NbAu2 [Cmmm]
functional: PBEsol
Debye characteristic temperature from elastic data: 286.4 K